{"compound": "La2MgO4", "space_group": "Cmce", "system": "(001) surface, ending in half a plane of O over O, from the bulk band edges", "method": "r2SCAN", "E_vac − E_VBM [eV]": 6.0}
{"compound": "ordered CuIn0.5Al0.5Se1.5S0.5", "space_group": "P1", "system": "(010) surface plane, Se termination above In, from the bulk band edges", "method": "HSE06", "E_vac − E_VBM [eV]": 5.8}
{"compound": "CoPO3F·3H2O", "space_group": "P-1", "system": "(010) surface plane, H termination above H and F, from the bulk band edges", "method": "HSE06", "E_vac − E_VBM [eV]": 6.2}
{"compound": "Cd3O2S", "space_group": "Cc", "system": "(010) surface plane, CdO termination above S, from the bulk band edges", "method": "r2SCAN", "E_vac − E_VBM [eV]": 6.2}
{"compound": "FeCaOSe", "space_group": "Pnma", "system": "(001) surface plane, Ca termination above Se, from the bulk band edges", "method": "HSE06", "E_vac − E_VBM [eV]": 4.6}
{"compound": "Y3Au3Sb4", "space_group": "I-43d", "system": "(100) surface, ending in 2 Sb over Y2Au2, from the bulk band edges", "method": "HSE06", "E_vac − E_VBM [eV]": 4.8}
{"compound": "Fe2TlS2", "space_group": "Cmcm", "system": "(011) surface plane, S termination above S and Tl2Fe4, from the bulk band edges", "method": "HSE06", "E_vac − E_VBM [eV]": 4.4}
{"compound": "InSiSe3", "space_group": "P-31m", "system": "(0001) surface plane, 3 Se termination above Si, from the bulk band edges", "method": "r2SCAN+rVV10", "E_vac − E_VBM [eV]": 6.1}